DFT-r2SCAN gives the (112) facet of AlMo3V4 [No. 123] a work function Φ of 4.72 eV.
DFT-r2SCAN gives the (001) facet of AlFe2Sm [No. 51] a work function Φ of 3.37 eV.
DFT-r2SCAN gives the (01-12) surface of Ta5Ga2C3 [R-3m] a work function Φ of 3.89 eV.
DFT-r2SCAN gives the (010) facet of Ni5Fe7 [No. 65] a work function Φ of 4.42 eV.
DFT-r2SCAN predicts that the (02-21) facet of Rh3Mg2Si [No. 166] has a work function Φ of 4.47 eV.
DFT-r2SCAN gives the (010) surface of BaCo5As3 [Cmcm] a work function Φ of 3.11 eV.
DFT-r2SCAN predicts that the (10-12) facet of InRu3V2 [No. 164] has a work function Φ of 4.62 eV.
DFT-r2SCAN predicts that the (11-20) facet of ordered Ge0.125Si0.875 [No. 160] has a work function Φ of 4.69 eV.
DFT-PBEsol gives the (110) facet of IrTi3N [No. 63] a work function Φ of 3.49 eV.
r2SCAN+rVV10 predicts that the (0001) facet of RuNdBr [No. 164] has a work function Φ of 4.70 eV.
DFT-r2SCAN predicts that the (10-10) facet of Ti5P3 [No. 193] has a work function Φ of 4.27 eV.
DFT-r2SCAN predicts that the (110) facet of AlAu [No. 62] has a work function Φ of 4.44 eV.
DFT-r2SCAN gives the (01-18) facet of MoTi3C4 [No. 166] a work function Φ of 4.01 eV.
DFT-r2SCAN predicts that the (104) facet of Al3FeSc4 [No. 123] has a work function Φ of 3.79 eV.
DFT-r2SCAN gives the (102) facet of Pt2MnTi [No. 123] a work function Φ of 4.38 eV.
DFT-r2SCAN gives the (013) facet of MnTaP [No. 62] a work function Φ of 4.19 eV.
DFT-r2SCAN predicts that the (112) surface of ScMn2BC [Cmcm] has a work function Φ of 3.94 eV.
DFT-r2SCAN gives the (211) facet of Ni4MoAs2 [No. 136] (spin-restricted) a work function Φ of 4.87 eV.
DFT-r2SCAN gives the (001) surface of La5Sb4S [I4/m] a work function Φ of 3.33 eV.
DFT-r2SCAN gives the (211) facet of CoNb4Si [No. 124] (spin-restricted) a work function Φ of 4.27 eV.
DFT-r2SCAN predicts that the (100) facet of Ga3CuIr4 [No. 139] has a work function Φ of 5.10 eV.
DFT-r2SCAN gives the (201) facet of Pd3MgP2 [No. 12] a work function Φ of 4.27 eV.
DFT-PBEsol predicts that the (110) facet of V5Ti [No. 2] has a work function Φ of 3.98 eV.
DFT-r2SCAN predicts that the (10-11) facet of NiAs-type scandium monotelluride has a work function Φ of 2.59 eV.